Q: What does r²SCAN+rVV10 with HSE06 band edges give for Ca4As2O(001) contacted by Ni5Ge3(100) (remark: this method failed a lab check: a barrier's change between two metals on one substrate)?
A: The n-type Schottky barrier is 1.09 eV and the p-type Schottky barrier is 0.767 eV.

Task: estimate the r²SCAN+rVV10 result for an AgAlTe2(110)/GaSb(110) stack.
Answer: work of separation per unit area 0.999 J/m^2, shortest distance across the interface 2.65 Å and interface dipole Δ 0.0470 eV